formula & symmetry & system & theory & remark & result \\
\hline
Nb2WCN2 & No. 38 & - & AM05 & - & D(E) averaged from about 0.2 eV below to about 0.2 eV above EF 0.130 states/eV per atom \\
In2TaTi3 & No. 123 & 2.5 GPa & LAK & - & D(E) averaged from about 0.2 eV below to about 0.2 eV above EF 0.585 states/eV per atom \\
Zn2Co3Ta & No. 123 & - & HSEsol & doubtful: the cell isn't fully relaxed & D(E) averaged from about 0.2 eV below to about 0.2 eV above EF 0.359 states/eV per atom; spin polarization near the Fermi level 2.03 %; maximum spin magnetic moment on a single atom 1.858 μ_B \\
SnInLa2 & No. 123 & - & SCAN+rVV10 & - & D(E) averaged from about 0.2 eV below to about 0.2 eV above EF 0.773 states/eV per atom; average Fermi velocity 3.278 10⁵ m/s \\
TaIr2Cu & I4/mmm & - & LDA & - & D(E) averaged from about 0.2 eV below to about 0.2 eV above EF 0.538 states/eV per atom; average Fermi velocity 5.355 10⁵ m/s \\
ordered Hg0.8Mg0.2S & No. 166 & - & HISS & doubtful & D(E) averaged from about 0.2 eV below to about 0.2 eV above EF 0.152 states/eV per atom \\
InNb4SiC2 & No. 187 & using the Nb4InGaC2 cell parameters & PBEsol & - & D(E) averaged from about 0.2 eV below to about 0.2 eV above EF 0.457 states/eV per atom \\
Sr2CuO3 (distrontium cuprate) & No. 71 & biaxially strained by +1% in the (010) plane & LDA & - & D(E) averaged from about 0.2 eV below to about 0.2 eV above EF 0.117 states/eV per atom; total energy per atom referenced to zero strain 2.005 meV/atom; average in-plane stress (σxx + σyy)/2 (tensile > 0) 2.213 GPa \\
Mo4WTa & No. 65 & biaxially strained by -3% in the (010) plane & r2SCAN+SOC & - & D(E) averaged from about 0.2 eV below to about 0.2 eV above EF 0.445 states/eV per atom; total energy per atom referenced to zero strain 50.81 meV/atom; average in-plane stress (σxx + σyy)/2 (tensile > 0) -17.45 GPa \\
MoZrSe3Te & No. 156 & - & rVV10 & - & D(E) averaged from about 0.2 eV below to about 0.2 eV above EF 0.381 states/eV per atom \\
AlCuPdRh & No. 216 & biaxially strained by +3% in the (111) plane & PBEsol & - & D(E) averaged from about 0.2 eV below to about 0.2 eV above EF 0.280 states/eV per atom; average Fermi velocity 6.210 10⁵ m/s; total energy per atom referenced to zero strain 26.61 meV/atom; average in-plane stress (σxx + σyy)/2 (tensile > 0) 10.32 GPa \\
Sr3Al & P4/mmm & - & r2SCAN+rVV10 & - & D(E) averaged from about 0.2 eV below to about 0.2 eV above EF 0.885 states/eV per atom; average Fermi velocity 3.874 10⁵ m/s \\